DFT (r2SCAN) run on Cs2KAsO4 in P2_1/m finished: electron occupation of the 4p subshell per arsenic atom = 1.2, centre of gravity of the occupied As 4p states with respect to the top of the valence band = -3.54 eV, electron occupation of the 2p subshell per oxygen atom = 5.1, centre of gravity of the occupied O 2p states with respect to the top of the valence band = -1.31 eV
r²SCAN+rVV10 run on La4BiSb2P in P2/m finished: electron occupation of the 5d subshell per lanthanum atom = 1.9, electron occupation of the 4f subshell per lanthanum atom = 0.2, E_F-referenced center of mass of the occupied La 4f partial DOS = -1.19 eV, electron occupation of the 6s subshell per bismuth atom = 1.5, E_F-referenced center of mass of the occupied Bi 6s partial DOS = -10.19 eV, electron occupation of the 6p subshell per bismuth atom = 3.7
DFT (r2SCAN) run on Y6Au2Se3S in C2/m finished: electron occupation of the 4d subshell per yttrium atom = 2.1, E_F-referenced center of mass of the occupied Y 4d partial DOS = -3.06 eV, electron occupation of the 5d subshell per gold atom = 9.5, E_F-referenced center of mass of the occupied Au 5d partial DOS = -5.23 eV, electron occupation of the 4p subshell per selenium atom = 4.7, E_F-referenced center of mass of the occupied Se 4p partial DOS = -4.70 eV
r²SCAN+rVV10 run on Ca2SeBr2 in P-3m1 finished: electron occupation of the 4p subshell per selenium atom = 5.4, centre of gravity of the occupied Se 4p states with respect to the top of the valence band = -1.01 eV, electron occupation of the 4p subshell per bromine atom = 5.7, centre of gravity of the occupied Br 4p states with respect to the top of the valence band = -1.89 eV
r²SCAN+rVV10 run on C13H14O6 in P-1 finished: electron occupation of the 2p subshell per carbon atom = 2.7, centre of gravity of the occupied C 2p states with respect to the top of the valence band = -4.46 eV, electron occupation of the 1s subshell per hydrogen atom = 0.7, centre of gravity of the occupied H 1s states with respect to the top of the valence band = -4.74 eV, electron occupation of the 2p subshell per oxygen atom = 4.5, centre of gravity of the occupied O 2p states with respect to the top of the valence band = -3.32 eV
DFT (r2SCAN) run on Hf4Ti2In3 in C2/m finished: electron occupation of the 5p subshell per indium atom = 2.4, E_F-referenced center of mass of the occupied In 5p partial DOS = -2.63 eV
DFT (r2SCAN) run on Ti2Zn17 in R-3m finished: electron occupation of the 3d subshell per titanium atom = 3.3, E_F-referenced center of mass of the occupied Ti 3d partial DOS = -1.25 eV, electron occupation of the 3d subshell per zinc atom = 10, E_F-referenced center of mass of the occupied Zn 3d partial DOS = -8.00 eV
DFT (r2SCAN) run on LaRh4B in P6/mmm finished: electron occupation of the 5d subshell per lanthanum atom = 2.0, E_F-referenced center of mass of the occupied La 5d partial DOS = -2.75 eV, electron occupation of the 4f subshell per lanthanum atom = 0.2, E_F-referenced center of mass of the occupied La 4f partial DOS = -1.80 eV, electron occupation of the 4d subshell per rhodium atom = 8.2, E_F-referenced center of mass of the occupied Rh 4d partial DOS = -2.57 eV